DFT results

We ran r²SCAN on neutral V(Hf) (site 1 of 7) in C₆Hf₇N₂Ta (space group Cm) (48-atom supercell) and found that its average nearest-neighbor outward relaxation at the defect site is 0.137 Å and its largest displacement of a host atom is 0.162 Å.